Calculated properties

With LAK on r2SCAN geometries, we obtain for an In atom (bonded to 6 O; to 5 O without the defect; 3.54 Å from the defect) at interstitial H (charge -1; as H on metal; nearest metals In at 1.8 Å, In at 3.0 Å, Ga at 3.1 Å, Ga at 3.2 Å and Ga at 3.2 Å) in amorphous In-Ga-Zn oxide (In:Ga:Zn = 1:4:1) (remark: such values missed their lab check, which had only other elements; a learned potential made the glass; usually not the lowest form at this charge; includes a lasting rearrangement of the glass) a quadrupole coupling C_Q of ¹¹⁵In of -206 MHz.
Calculations on rhombohedral InGaZnO4 (R3m) with Pb substituting for 25% of the In (3.1×10²¹ dopants per cm³) (periodically doped crystal with unmixed Ga and Zn layers, dopants neutral, r2SCAN cell kept as before doping) with r²SCAN (remark: not checked against measurements) yield a mean linear lattice strain if the cell were freed of 0.747 %, a lattice strain along c if the cell were freed of 0.345 %, a lattice strain perpendicular to c if the cell were freed of 0.949 %, a linear lattice strain per dopant density of 2.44 Å³ and a computed change in the band gap from the dopants' lattice strain alone of -0.076 eV.
With PBEsol on r2SCAN geometries, we obtain for an Si atom dissolved interstitially in amorphous Ir45Ta55 (inserted into the largest voids, then relaxed, average over sites) (remark: not checked against measurements; a learned potential made the glass) a solution energy (against bulk Si) of -1.17 eV and a solution energy at the easiest hop's saddle (against bulk Si) of 0.10 eV.
Calculations on ligand exchange between [WO2(HPO4)(OH)(H2O)2]⁻ and H3PO4 yielding [WO2(H2PO4)2(OH)(H2O)]⁻ and H2O in aqueous solution (ligand, in any protonation state: phosphate) with ωB97M-V/SMD//B3LYP-D4 with no outer waters (remark: not checked against measurements, and ωB97M-V/SMD's mean absolute error on binding constants is 9.3 log units) yield a log10 of the equilibrium constant at 25 °C of 6.9 and a standard Gibbs energy of reaction at 25 °C of -39.4 kJ/mol.
Calculations on O_i near the o-HfO2(100)/a-SiO2 interface (5.6 Å into the orthorhombic HfO2 from interface 2, bonded to 3 Hf + 1 O at charge 0, bonded to 3 Hf at charge -2) with HSE (remark: one site in one model; this method missed its lab check; includes rebonding) yield a mass-weighted displacement ΔQ between the charge states (0/-2) of 7.8 amu^½ Å.
Calculations on an individual Ag atom on an uncovered ZrN(100) substrate with rev-vdW-DF2 (remark: the same calculation in r2SCAN+rVV10 missed its lab check on barriers; the program warned about an electronic state) yield a hopping diffusion barrier in the easiest direction of 0.076 eV.
Calculations on the Vac(P)-S(P) complex in InP (indium phosphide) (charge +1, spin 1/2, about C1 symmetry, nucleus: In with 2 P at 2.63 to 2.71 Å and 2 In at 3.22 to 3.23 Å, 3.22 Å from the atom with the most spin) with PBEsol on HSE06 geometries (remark: this charge is never the stable one) yield a net spin on the atom (in its Voronoi cell) of 0.142 electrons.
Calculations on Co migration by the vacancy mechanism in PtAl2 in Fm-3m (on Al's site, paired with a vacancy of Al) with optB86b-vdW on r2SCAN geometries (remark: the same calculation in r2SCAN missed its lab check) yield an activation energy of diffusion at a fixed vacancy concentration of 1.00 eV.
With r2SCAN+rVV10, we obtain for the band of the umbrella of CH3 bonded to Si (one mode per cell) at the reacting site after the step SiH3CH3(g) → SiH2CH3* + H* (at neighbouring atoms of two dimers in one row (bare Si and bare Ge)) on silicon (001) (clean, 2x1 reconstruction) (in-plane cell area of 2.4 nm²) (remark: not checked against measurements; the product may have lower forms) an infrared intensity (per cell, field normal to the surface) of 2.1 km/mol.
Calculations on gaseous Rh(acac) (name: (acetylacetonato)rhodium) with G0W0@ωB97X-D3(BJ)//ωB97X-D3(BJ) (remark: not checked against measurements; a ground state's spin is unsure; spin-contaminated) yield a binding energy of occupied level 19 (counted from the highest, with levels of like energy grouped) of 23.8 eV, a binding energy of occupied level 20 (counted from the highest, with levels of like energy grouped) of 24.5 eV and a binding energy of occupied level 21 (counted from the highest, with levels of like energy grouped) of 31.4 eV.
With DD-r2SCAN, we obtain for C on O's site next to interstitial H in alpha-Al2O3 in R-3c (net spin 0 μB at charge +1 and 1 μB at charge 0) a mass-weighted displacement ΔQ between the charge states (+1/0) of 3.73 amu^½ Å and a largest displacement of an atom between the charge states (+1/0) of 0.68 Å.
With RPBE//rev-vdW-DF2, we obtain for 5 Ti(C6H6)2(g) + 3 SiCl4(g) + 6 H2(g) → Ti5Si3(s) + 10 C6H6(g) + 12 HCl(g) (remark: this method missed its lab check, putting depositions too far uphill) an electronic reaction energy of -0.03 eV, a reaction free energy with each gas at 1 bar (200 °C) of -5.61 eV, a reaction free energy with each gas at 1 bar (300 °C) of -6.80 eV and a reaction free energy with each gas at 1 bar (400 °C) of -7.97 eV.
With HSE, we obtain for an O vacancy with added N near the interface of amorphous Al2O3 on amorphous In3GaZn2O8 (6.7 Å into the amorphous In3GaZn2O8 from interface 2) (remark: one site in one model; its depth differs with its charge) a net spin moment (charge state +5) of 0.00 μB, a length of the N atom's shortest bond, to O (charge state +5) of 1.190 Å and an intrinsic atomic orbital (IAO) charge of the N atom (charge state +5) of 0.28 e.
Calculations on the Sr(Hf)-N(O) complex in HfZrO4 (HZO) in Pc, monoclinic (polar orthorhombic phase, Hf and Zr in alternate (001) planes, charge +1, at a 3-fold site of O, C1 symmetry, atom: the defect's N, with 2 O, 1 Zr, 1 Sr and 1 Hf as neighbours) with r²SCAN yield a single-atom (Einstein) wavenumber (stiffest axis, with all other atoms held) of 740 cm-1, a single-atom (Einstein) wavenumber (middle axis, with all other atoms held) of 632 cm-1 and a single-atom (Einstein) wavenumber (softest axis, with all other atoms held) of 455 cm-1.
Calculations on gaseous SbCl2(NiPr2) (name: dichloro(diisopropylamido)antimony) with binary-encounter-Bethe (BEB) theory on G0W0 levels//ωB97X-D3(BJ) (remark: not checked against measurements) yield an electron-impact ionization rate coefficient (Maxwellian electrons, kT = 2 eV) of 7.8e-16 m³/s, an electron-impact ionization rate coefficient (Maxwellian electrons, kT = 3 eV) of 6.4e-15 m³/s, an electron-impact ionization rate coefficient (Maxwellian electrons, kT = 5 eV) of 4.2e-14 m³/s and an electron-impact ionization rate coefficient (Maxwellian electrons, kT = 10 eV) of 2.2e-13 m³/s.
With PBEsol on r2SCAN geometries, we obtain for one impact of a neutral 25 eV Ar atom on fluorinated monoclinic HfO2(-111), with 18.3 F per nm², after adding 3.1 HF per nm² (normal-incidence trajectory, lateral offset 1.60 Å from F (2.5 Å below top) and 0.76 Å from F (3.6 Å below top), T = 0 K) (remark: not checked against measurements; one trajectory, not a mean; too near zero to tell its sign) a lasting energy change (of the relaxed slab and whatever left it, at rest, over the untouched slab and the free projectile) of 0.10 eV.